Calculated properties

monoclinic ZrO₂ (P2₁/c), Zrᵢ center, charge -1, spin 1/2, about C1 symmetry, nucleus: Zr with 7 O at 2.04 to 2.34 Å, 4.19 Å from the atom with the most spin | PBEsol on HSE06 geometries (remark: not checked against measurements) | C_Q(⁹¹Zr) -22.1 MHz
ordered Hf₀.₅Zr₀.₅O₂ (Pc), Sb_Hf center, polar orthorhombic phase, Hf and Zr in alternate (001) planes, charge -2, spin 1/2, about C1 symmetry, nucleus: Zr with 7 O at 2.08 to 2.29 Å, 3.33 Å from the atom with the most spin | DD-PBE0 on HSE06 geometries (remark: not checked against measurements; this charge is never the stable one; a lower, rearranged state exists) | C_Q(⁹¹Zr) 23.6 MHz